DFT results

Nb2VSnO8 [Imm2]
functional: LAK
remark: doubtful: it includes the strain energy of another functional's geometry
energy of mixing from VSn3O8 and Nb3VO8 in the Immm structure: 5.825 meV/atom